DD-PBE0 on HSE06 geometries gives a Ta-for-Hf substitution adjacent to a H interstitial defect in HfO4Zr in Pc (polar orthorhombic phase, Hf and Zr in alternate (001) planes, charge -1, spin 1/2, about C1 symmetry, nucleus: Ta with 1 H at 1.82 Å and 7 O at 2.01 to 2.75 Å, part of the defect and with the most spin) (remark: transition-metal guests' couplings missed their lab check; much of the isotropic part may be the PAW potential's error; the PAW potential made test molecules' isotropic parts too large; the orbital term is left out, and may be large; the isotropic part lacks core polarization) an isotropic ¹⁸¹Ta hyperfine coupling a of -394 MHz.